{"formula": "ZrV8W3", "sg": "P3m1", "xc": "DFT (r2SCAN)", "reflectance (450 nm) [%]": 61, "reflectance (550 nm) [%]": 60, "reflectance (633 nm) [%]": 62, "reflectance (650 nm) [%]": 61}
{"formula": "Hf4CTe5", "sg": "No. 12", "xc": "DFT (r2SCAN)", "reflectance (450 nm) [%]": 34, "reflectance (550 nm) [%]": 37, "reflectance (633 nm) [%]": 35, "reflectance (650 nm) [%]": 35}
{"formula": "Sr2Ni3CuAs4", "sg": "P-4m2", "xc": "DFT (r2SCAN)", "reflectance (450 nm) [%]": 25, "reflectance (550 nm) [%]": 32, "reflectance (633 nm) [%]": 55, "reflectance (650 nm) [%]": 58}
{"formula": "Mg2Zn", "sg": "P-62m", "xc": "DFT (r2SCAN)", "reflectance (450 nm) [%]": 86, "reflectance (550 nm) [%]": 86, "reflectance (633 nm) [%]": 85, "reflectance (650 nm) [%]": 85}
{"formula": "LaGaN", "sg": "No. 63", "xc": "DFT (r2SCAN)", "reflectance (450 nm) [%]": 29, "reflectance (550 nm) [%]": 30, "reflectance (633 nm) [%]": 40, "reflectance (650 nm) [%]": 41}
{"formula": "Ca2Pt4Ga3Al", "sg": "No. 115", "xc": "DFT (r2SCAN)", "reflectance (450 nm) [%]": 56, "reflectance (550 nm) [%]": 70, "reflectance (633 nm) [%]": 69, "reflectance (650 nm) [%]": 69}
{"formula": "Cu5Zn7In", "sg": "No. 44", "xc": "DFT (r2SCAN)", "reflectance (450 nm) [%]": 79, "reflectance (550 nm) [%]": 82, "reflectance (633 nm) [%]": 82, "reflectance (650 nm) [%]": 82}
{"formula": "La4RhIn12", "sg": "No. 229", "xc": "DFT (r2SCAN)", "reflectance (450 nm) [%]": 62, "reflectance (550 nm) [%]": 65, "reflectance (633 nm) [%]": 65, "reflectance (650 nm) [%]": 65}